Simulation summary

Crystal & Space group & Theory & Result \\
\hline
ZnYAsO & R-3m & SevenNet-0 (machine-learned potential) & G_VRH 31.45 GPa; polycrystalline Young's modulus (Hill) 83.69 GPa; elastic constant C11 124.9 GPa; elastic constant C12 54.85 GPa; elastic constant C13 60.49 GPa; elastic constant C33 141.4 GPa \\
Pd₂CaSrO₆ & Amm2 & MACE-MPA-0 (machine-learned potential) & G_VRH 59.14 GPa; polycrystalline Young's modulus (Hill) 152.7 GPa; highest Γ-point phonon frequency of the simulation cell 496.1 cm-1; E_mix (ref. CaPdO₃ and SrPdO₃, both Cmcm) 4.430 meV per atom; polycrystalline Poisson's ratio ν (Hill average) 0.291; isotropic aggregate VP 5.805 km s⁻¹ \\